[DFT (r2SCAN)] tetragonal tin(IV) oxide (SnO2) (P42/mnm), rutile-type structure, shear on (001) along [010], other stresses relaxed: Sn-O bond length (most elongated bond of this type) under a shear strain of 17.5% = 2.155 Å, Sn-O bond length (most elongated bond of this type) under a shear strain of 21% = 2.174 Å, Sn-O bond length (most elongated bond of this type) under a shear strain of 24.5% = 2.192 Å, Sn-O bond length (most elongated bond of this type) under a shear strain of 28% = 2.208 Å, Sn-O bond length (most elongated bond of this type) under a shear strain of 31.5% = 2.222 Å, Sn-O bond length (most elongated bond of this type) under a shear strain of 35% = 2.217 Å